First-principles data

According to r2SCAN meta-GGA, tetragonal Co3Cd2 in #123 (remark: doubtful) has a spin polarisation in the vicinity of the Fermi level of -43.75 %.
According to rVV10, rhombohedral CuAgIrBr6 in #146 (remark: doubtful: the smearing may have much effect on the result) has a spin polarisation in the vicinity of the Fermi level of -39.86 % and a highest spin moment of any atom of 0.299 Bohr magnetons.